- the gas-phase reaction TiCp2Cl2 + HF → TiCpFCl2 + CpH: PBE0-D3(BJ) imaginary frequency of the transition state (absolute value) 855 cm⁻¹, d(F-H) of the breaking bond in the transition state 1.223 Å, d(Ti-C) of the breaking bond in the transition state 3.691 Å, length of the incipient C-H bond at the first-order saddle point 1.328 Å, length of the incipient Ti-F bond at the first-order saddle point 1.945 Å
- gas-phase reaction BCl2(NHiPr) → BHCl2 + HN=CMe2: PBE0-D3(BJ) imaginary frequency of the transition state (absolute value) 366 cm⁻¹, d(C-H) of the breaking bond in the transition state 1.821 Å, d(B-N) of the breaking bond in the transition state 1.594 Å, length of the incipient B-H bond at the first-order saddle point 1.254 Å